Compound  Space group  Method  Debye temperature from elastic constants [K]
CaCu$_2$SiS$_4$  No. 121  PBEsol+U+D4  260.7
CaLuSeS  No. 160  HSE06  332.8
Ca2Rh2Hg  Immm  PBEsol  241.9
Ba$_2$MgAgAu$_4$Zn$_4$  No. 12  PBEsol  193.3
Sc$_2$NO  No. 166  PBEsol  834.9
AgCd2AlTe4  I-42m  PBEsol  175.1
InGa2AlSb4  I-4  PBEsol  242.8
ScZn3InO6  R3m  PBEsol  426.5